Simulation summary

HSE06 on r2SCAN+rVV10 geometries gives monoclinic (P21/c) ZrO₂:Ge, 6.25% cation substitution, dopants in successive adjacent cation planes perpendicular to the polar phase's c direction (supercell of Zr₃₀Ge₂O₆₄, σij = 0 for all components) (remark: not checked against measurements) a calculated bandgap energy (counting any defect levels) of 5.1 eV.

HSE06 on r2SCAN+rVV10 geometries gives the 180° domain wall parallel to (314̄0) in ZnO (wurtzite, P6_3mc) (stepped IDB* (a kink each 3½ cells), propagating through movement of those kinks, under +5% c-plane biaxial strain) (remark: not checked against measurements; small changes of the gap are unreliable) a calculated bandgap energy (of a single domain, on the supercell's k-mesh) of 2.5 eV, a calculated bandgap energy (with the walls, on the supercell's k-mesh) of 2.5 eV, a valence band maximum relative to that of a single domain of 0.01 eV and a CBM relative to the single-domain CBM of 0.01 eV.

r²SCAN predicts that B1-phase AlN with Mg occupying 8.33% and Ta occupying 4.17% of cation sites (unstressed, disorder represented by a single Al₄₂Mg₄Ta₂N₄₈ quasirandom cell) (remark: the same calculation in HSE06 missed its lab check) has a calculated bandgap energy (counting any defect levels) of 2.2 eV.

DD-PBE0 on r2SCAN+rVV10 geometries predicts that an anatase TiO₂ supercell of 24 formula units with 2 Ti replaced by La and 1 O vacancy (most stable arrangement identified, unstressed, Pmm2 (No. 25)) (remark: not checked against measurements; the anatase cell is partly reconstructed; its symmetry isn't settled) has a calculated bandgap energy of 3.2 eV.

HSE predicts that m-phase ZrO₂ (P21/c) containing aluminum at 9.38% and vanadium at 9.38% of all cations (unstressed, disorder represented by a single Zr₂₆Al₃V₃O₆₄ quasirandom cell) (remark: not checked against measurements) has a calculated bandgap energy (counting any defect levels) of 3.8 eV.

HSE06 on r2SCAN+rVV10 geometries gives polar o-Hf₀.₅Zr₀.₅O₂ with 6.25% of the cations replaced by Gd and 1.56% of the O sites left vacant as compensation ((111)-oriented film at +2% epitaxial strain, biaxial, one Hf₁₅Zr₁₅Gd₂O₆₃ special quasirandom structure, uniform switching through the Pbcm phase, oxygen ions passing through the cation planes) (remark: 4f levels left out) a calculated bandgap energy (at the transition state) of 5.0 eV.

HSE06 on r2SCAN+rVV10 geometries predicts that orthorhombic Pca2_1 HfO₂ with Y and Sc on 6.25% and 6.25% of the cation sites and compensating V_O on 3.12% of the O sites (stress-free, single Hf₂₈Y₂Sc₂O₆₂ special quasirandom structure, collective polarization reversal through the Pbcm intermediate with oxygen crossing the cation planes) has a calculated bandgap energy (at the transition state) of 4.9 eV.

HSE06 on r2SCAN+rVV10 geometries gives the tetragonal P42/nmc phase of Hf₀.₅Zr₀.₅O₂ with Gd (12.5% of cation sites) and Ge (6.25% of cation sites), charge-balanced by vacancies on 3.12% of the O sublattice (unstressed, disorder represented by a single Hf₁₃Zr₁₃Gd₄Ge₂O₆₂ quasirandom cell) (remark: not checked against measurements; 4f levels left out) a calculated bandgap energy (counting any defect levels) of 5.5 eV.

rev-vdW-DF2 predicts that 1L-WS₂ on polar 1L-Ga₂S₃ (α-In₂Se₃ type) (WS₂ (2×2) rotated 30° on the four-coordinate face of the polar monolayer (√3×√3), the latter strained to match and polarized toward the interface) (remark: not checked against measurements) has a calculated bandgap energy of 1.6 eV.

HSE06 on r2SCAN+rVV10 geometries predicts that B1-phase Ga₀.₇₅Sc₀.₂₅N with La occupying 8.33% of cation sites (unstressed, disorder represented by a single Ga₃₂Sc₁₂La₄N₄₈ quasirandom cell) (remark: this method missed its lab check) has a calculated bandgap energy (counting any defect levels) of 2.7 eV.

HSE06 on r2SCAN+rVV10 geometries gives antipolar orthorhombic ZrO₂ (space group Pbca) in which lanthanum and gadolinium substitute for 6.25% and 6.25% of the cations, respectively, and 3.12% of the oxygen sites are left empty to compensate (unstressed, disorder represented by a single Zr₂₈La₂Gd₂O₆₂ quasirandom cell) (remark: not checked against measurements; 4f levels left out) a calculated bandgap energy (counting any defect levels) of 5.4 eV.

GGA-PBEsol gives polar o-ZrO₂ with 3.12% of the cations replaced by Zn and 1.56% of the O sites left vacant as compensation (unstressed, disorder represented by a single Zr₃₁ZnO₆₃ quasirandom cell) (remark: not checked against measurements) a calculated bandgap energy (counting any defect levels) of 3.5 eV.

DFT-LDA predicts that an antiparallel bilayer of H-WTe2 on H-MoTe2 in AbA BaB stacking (sites lettered from the bottom, anions in capitals, strained to a common lattice) (remark: not checked against measurements) has a calculated bandgap energy of 0.9 eV.

HSE06 on r2SCAN+rVV10 geometries predicts that Cd-doped orthorhombic Pbcn Hf₀.₅Zr₀.₅O₂ with 3.12% of cation sites doped and charge-compensating O vacancies on 1.56% of O sites (unstressed, disorder represented by a single Zr₁₆Hf₁₅CdO₆₃ quasirandom cell) (remark: not checked against measurements) has a calculated bandgap energy (counting any defect levels) of 5.1 eV.

HSE06 on r2SCAN+rVV10 geometries gives antipolar orthorhombic (Pbca) Hf0.5Zr0.5O2 with Be on 6.25% of the cation sites and compensating vacancies on 3.12% of the O sites (stress-free, one quasi-random Hf15Zr15Be2O62 cell) (remark: not checked against measurements) a calculated bandgap energy (counting any defect levels) of 5.4 eV.

r²SCAN gives Ce-doped orthorhombic Pbcn HfO₂ with 6.25% of cation sites doped (coherent with the (001) plane of the polar phase at +2% biaxial strain, in its own most stable orientation, one SQS supercell (Hf₃₀Ce₂O₆₄)) (remark: not checked against measurements) a calculated bandgap energy (counting any defect levels) of 2.1 eV.

HSE06 on r2SCAN+rVV10 geometries gives polar orthorhombic ZrO₂ (space group Pca2_1) with 3.12% of the cations replaced by Al and 3.12% by Ta (unstressed, disorder represented by a single Zr₃₀AlTaO₆₄ quasirandom cell) (remark: not checked against measurements) a calculated bandgap energy (counting any defect levels) of 5.2 eV.

HSE06 on r2SCAN+rVV10 geometries gives orthorhombic Pca2_1 Hf₀.₅Zr₀.₅O₂ with La and Ti on 12.5% and 6.25% of the cation sites and compensating V_O on 3.12% of the O sites (stress-free, single Hf₁₃Zr₁₃La₄Ti₂O₆₂ special quasirandom structure, collective polarization reversal through the Pbcm intermediate with oxygen crossing the cation planes) (remark: includes an atom's hop to another site) a calculated bandgap energy (at the transition state) of 4.3 eV.

HSE06 on r2SCAN+rVV10 geometries predicts that wurtzite Al0.75Sc0.25N with La on 8.33% of the cation sites ((0001) film at -1% biaxial strain, one quasi-random Al32Sc12La4N48 cell, lowest unconstrained path found for polarization reversal in 48 formula units) has a calculated bandgap energy (at the transition state) of 3.8 eV.

HSE06 on r2SCAN+rVV10 geometries predicts that anatase TiO₂ co-doped with 2 Ga and 2 Ta on Ti sites per 8 formula units (stress-free C2/m cell, most stable atomic arrangement found) (remark: not checked against measurements) has a calculated bandgap energy of 3.9 eV.

HSE06 on r2SCAN+rVV10 geometries predicts that Ti-alloyed polar Pca2₁ Hf₀.₅Zr₀.₅O₂ with Ti on 6.25% of cation sites (film orientation (111), +1% biaxial strain, single quasi-random Hf₁₅Zr₁₅Ti₂O₆₄ supercell, lowest unconstrained path located for switching 32 formula units) has a calculated bandgap energy (at the transition state) of 5.0 eV.

HSE06 on r2SCAN+rVV10 geometries gives boron-doped zinc blende AlN, 25 at.% on the cation sublattice (unstressed, disorder represented by a single Al₃₆B₁₂N₄₈ quasirandom cell) (remark: this method missed its lab check) a calculated bandgap energy (counting any defect levels) of 4.3 eV.

HSE06 on r2SCAN+rVV10 geometries gives wurtzite GaN alloyed with Sc at 50% of the cation sites ((0001) film, εxx = εyy = 0%, single SQS cell (Ga₂₄Sc₂₄N₄₈)) (remark: this method missed its lab check) a calculated bandgap energy (counting any defect levels) of 3.9 eV.

r²SCAN gives gadolinium-doped zinc blende Al₀.₆₇Sc₀.₃₃N, 8.33 at.% on the cation sublattice (unstressed, disorder represented by a single Al₂₈Sc₁₆Gd₄N₄₈ quasirandom cell) (remark: the same calculation in HSE06 missed its lab check; 4f levels left out) a calculated bandgap energy (counting any defect levels) of 2.9 eV.

DD-PBE0 on r2SCAN+rVV10 geometries predicts that a rutile cell of 8 TiO₂ formula units with substitution of 1 In for Ti and 1 F for O (most stable of the configurations tested, unstressed, monoclinic Cm) (remark: not checked against measurements) has a calculated bandgap energy of 3.5 eV.

r2SCAN+rVV10 predicts that beryllium-doped tetragonal Hf₀.₅Zr₀.₅O₂ (space group P42/nmc) with Be on 3.12% of its cation sites and compensating vacancies on 1.56% of its O sites (coherent with the (111) plane of the polar phase at +2% biaxial strain, in its own most stable orientation, one SQS supercell (Zr₁₆Hf₁₅BeO₆₃)) (remark: not checked against measurements; the tetragonal cell is distorted, and is tetragonal only on average) has a calculated bandgap energy (counting any defect levels) of 4.5 eV.

G0W0@PBEsol on r2SCAN+rVV10 geometries predicts that TiO₂ with a rutile-type crystal structure ((001) epilayer at 50% of the pseudomorphic strain on RhO₂, SG P42/mnm) (remark: not checked against measurements) has a calculated bandgap energy of 3.6 eV.

HSE06 on r2SCAN+rVV10 geometries gives layered hexagonal (held flat) AlN with Mg on 8.33% of the cation sites and Si on 8.33% of the cation sites (stress-free, one quasi-random Al40Mg4Si4N48 cell) (remark: this method missed its lab check) a calculated bandgap energy (counting any defect levels) of 4.5 eV.

r2SCAN+rVV10 predicts that Ge-substituted Hf₀.₅Zr₀.₅O₂ with the tetragonal P42/nmc structure and an Ge cation fraction of 25% (unstressed, disorder represented by a single Hf₁₂Zr₁₂Ge₈O₆₄ quasirandom cell) (remark: not checked against measurements; the tetragonal cell is distorted, and is tetragonal only on average) has a calculated bandgap energy (counting any defect levels) of 4.2 eV.

HSE gives polar o-Hf₀.₂₅Zr₀.₇₅O₂ with 12.5% of the cations replaced by Gd and 3.12% of the O sites left vacant as compensation (unstressed, disorder represented by a single Zr₂₁Hf₇Gd₄O₆₂ quasirandom cell) (remark: not checked against measurements; the polar phase is strongly distorted; a more distorted form of the stress-free polar phase is lower; 4f levels left out) a calculated bandgap energy (counting any defect levels) of 5.2 eV.

DFT-LDA predicts that an anatase TiO₂ supercell of 8 formula units with 1 Ti replaced by Ga and 1 Li added interstitially (lowest-energy config. found, stress σ = 0, s.g. P222) (remark: not checked against measurements) has a calculated bandgap energy of 2.0 eV.

r²SCAN gives O-deficient, La-doped monoclinic Hf₀.₅Zr₀.₅O₂ (P21/c), 6.25% of cation sites holding La and 1.56% of O sites empty for charge neutrality (coherent with the (001) plane of the polar phase at 0% biaxial strain, in its own most stable orientation, one SQS supercell (Hf₁₅Zr₁₅La₂O₆₃)) (remark: not checked against measurements) a calculated bandgap energy (counting any defect levels) of 4.0 eV.